{"compound": "solid-to-gas transition of Mo₂Cl₁₀", "system": "molecular solid, space group: P21/c, formula units per primitive cell: 4", "method": "r2SCAN+rVV10//rev-vdW-DF2", "remark": "the same calculation in rev-vdW-DF2 missed its lab check on differences between like compounds; the crystal's electronic state is unsure", "magnitude of the static lattice energy (vibrations neglected) [kJ/mol]": 129.8, "molar sublimation enthalpy Δ_subH_m(298 K) [kJ/mol]": 125.1}
{"compound": "dissociation of adsorbed IrF₆ into adsorbed IrF₅ and F on NH-precovered Ir(211) (7.3 NH per nm²)", "system": "surface cell area 1.09 nm²", "method": "harmonic transition-state theory on rev-vdW-DF2", "remark": "this method missed its lab check on clean surfaces' barriers; includes a transfer of charge that depends on the cell, and is probably overstated; the layer rearranges into a higher form than its reference, and a lower one may exist; may be too fast, as any rise to the separated fragments isn't counted", "decadic logarithm of the forward rate coefficient in s⁻¹ at 200 °C": 3.7, "decadic logarithm of the forward rate coefficient in s⁻¹ at 300 °C": 5.1, "decadic logarithm of the forward rate coefficient in s⁻¹ at 400 °C": 6.1}
{"compound": "AlH(CH₃)Cl on Al/Cu-terminated η2-CuAl(001) (axis setting b < c < a)", "method": "rev-vdW-DF2", "remark": "this method missed its lab check", "adsorption energy E_ads (negative = bound) [eV]": -2.06, "reaction energy to form it from solid aluminum and gaseous CH₄, HCl and H₂ [eV]": -2.08}
{"compound": "rhombohedral Bi2Se3", "space_group": "R-3m", "system": "interstitial Cr, with the pure elements as reservoirs", "method": "r2SCAN+rVV10 with HSE06 band edges", "remark": "a lower state may be missing; not checked against measurements", "defect formation energy with EF halfway between the VBM and CBM [eV]": -0.41, "stable charge state q at midgap EF [e]": 2}
{"compound": "H–Si(100)(2×1) with one Si–H bond per dimer atom", "system": "band of the skeletal bend at C bonded to two C and Si (mixed with the skeletal bend at CH bonded to two C; one mode per cell) at the reacting site after the step Si-H* + SiPh(OMe)3 → Si-SiPh(OMe)2* + MeOH, cell area 1.2 nm²", "method": "rev-vdW-DF2", "remark": "the product may have lower forms", "harmonic normal-mode frequency [cm^-1]": 441}
{"compound": "wet-etch step in which HCl in water breaks the Ti-O bond of the TiO₂ cluster model Ti(OH)₃-OTi(OH)₃", "system": "route starting with metal binding of the new group, in 1 M pre-associated etchant with 3 extra explicit solvent waters", "method": "ωB97M-V/SMD//B3LYP-D4", "remark": "this method missed its lab check; the change with temperature is unreliable; the metal has fewer neighbors than in many solids, so may react far more easily than its film; the metal may hold too few waters; ωB97M-V's barriers on metals are below measured ones; forms with a further bridge, which can be much lower, were left out", "ΔG‡ at 80 °C (maximum rise in G from the reactants or any prior minimum) [kJ/mol]": 44.7, "log10 of the reaction rate per bond in 1/s from the Eyring equation at 80 °C with the preassociated etchant complex at 1 M": 6.2}
{"compound": "H transport along the coincidence interface of Mo(110) with Ru(0001)", "system": "15:16 interface supercell, azimuthal rotation 24.7°, misfit strain of 3% and 0.9% taken up by Ru", "method": "r2SCAN", "remark": "this method missed its lab check; an idealized interface", "energy of H in the substitutional position above its ground-state configuration there [eV]": 1.50, "excess energy of H on an interstitial site over the most favorable H configuration there [eV]": 0.00}
{"compound": "interstitial O near the interface of amorphous Al2O3 on amorphous In3GaZn2O8", "system": "3.6 Å into the amorphous Al2O3 from interface 1, bonded to 1 Al + 1 In + 1 O at charge +1, bonded to 3 Al at charge -2", "method": "TASK", "remark": "one site in one model; one charge is only metastable; the glass itself may hold the carrier; its depth differs with its charge; the same calculation in HSE06 missed its lab check", "(+1/0) charge transition level above the VBM of amorphous In₃GaZn₂O₈ [eV]": -0.26}